Crystal, Space group, System, Method, Remark, Result
InAs (F-43m) with Be on 3.7% of the In sites (6.6×10²⁰ cm⁻³), -, "periodic array of neutral dopants, at the undoped r2SCAN+rVV10 lattice, no spin-orbit coupling", LAK on r2SCAN geometries, not checked against measurements, "Fermi velocity relative to that of the undoped band, corrected for supercell zone folding 0.98; band-unfolding weight on the Fermi surface 98 %; Be contribution to the band at the Fermi level 0.5 %; replaced-atom character of the undoped band at the Fermi surface 1.0 %"
amorphous In-Ga-Zn oxide (In:Ga:Zn = 4:2:3), -, "12 O atoms (those within 4 Å of the defect) at an O vacancy holding one H (charge +1; as H on metal; the missing O was bonded to 3 In; nearest metals In at 2.1 Å, In at 2.2 Å, In at 2.4 Å, In at 3.1 Å and In at 3.2 Å)", r2SCAN, "not checked against measurements; a learned potential made the glass; without the cell's charged background, about 0.2 eV higher per unit of positive charge", "average O 1s XPS binding-energy shift (initial-state approximation, referenced to the same atoms without the defect) 0.19 eV"
hexagonal VSi2 (vanadium disilicide), P6222, "freestanding (0001) thin film (t = 0.63 nm), 3 atomic layers, 300 K, current along [10-10]", PBEsol on rescaled r2SCAN geometries, not checked against measurements, "ballistic Landauer conductance per width 3.36 G₀/nm; ballistic Landauer conductance per cross-sectional area G/A 0.412 ×10¹⁵ S/m²; Sharvin conductance per unit area relative to the bulk value 0.971; relative conductivity σ/σ_bulk (constant-τ approximation, same τ for both) 1.17; ratio of majority-spin to total ballistic conductance 42 %"
a-InGaZnO4 model prepared by cooling at 3 K/ps, -, "Ga atom (bonded to 4 O; 3.72 Å from the defect) at an O vacancy (charge +2; the missing O was bonded to 2 Ga and 2 Zn; nearest metals Ga at 2.1 Å, Zn at 2.2 Å, Zn at 2.3 Å, Ga at 2.3 Å and In at 3.4 Å)", LAK on r2SCAN geometries, such values missed their lab check; a learned potential made the glass, gallium-71 quadrupolar coupling C_Q 17.4 MHz
"Au single atom + V_Se(top) + V_Se(bottom), nearest pair, in free-standing 1T-HfSe2 monolayer", -, -, r2SCAN+rVV10, this method missed its lab check; the empty opening is metastable, "maximum binding energy over all sites, relative to the free atom (positive = bound) 4.82 eV; ΔETS for atom permeation, referenced to the gas-phase atom -3.94 eV; formation energy at the most stable site, referenced to bulk Au -1.00 eV; energy change on moving one Au atom from the bulk to the transition state for crossing the sheet -0.13 eV; energy of the lowest-energy site referenced to the adatom on the pristine sheet -3.38 eV; ETS for penetration vs. adatom on the pristine sheet -2.51 eV"
amorphous In-Ga-Zn-O (In:Ga:Zn = 1:1:2), -, "Zn atom (bonded to 3 O; to 4 O without the defect; 2.62 Å from the defect) at an O vacancy holding one H (charge -1; as H on metal; the missing O was bonded to 1 Ga and 2 Zn; nearest metals Ga at 1.8 Å, Zn at 2.0 Å, Zn at 2.6 Å, Zn at 3.2 Å and Zn at 3.7 Å)", r2SCAN, "such values missed their lab check; a learned potential made the glass; it may ionize in a larger cell; metals trap two of the electrons, and in HSE06 such forms are almost never as stable as charge +1; includes a lasting rearrangement of the glass", nuclear quadrupole coupling constant C_Q of ⁶⁷Zn 47.7 MHz; ηQ 0.66
gas-phase dissociative electron attachment e⁻ + Hdmpd → (CH3)2CCHCCH2⁻ + CH3, -, "parent molecule: 2,4-dimethyl-1,3-pentadiene", ωB97M-V//ωB97X-D3(BJ), not checked against measurements, thermodynamic threshold (T = 0 K) 3.13 eV
"bare CoSi2(111), ending in a Si-Co-Si trilayer", -, "C atom (bonded to 2 H, O and C; one of 4 alike) of intact adsorbed Si(OEt)4, coverage 0.91 per nm²", r2SCAN+rVV10, -, r(C-H) 1.09 Å; r(C-O) 1.47 Å; length of the C–C bond 1.51 Å; height above the topmost non-hydrogen atom of the adsorbate-free surface 2.7 Å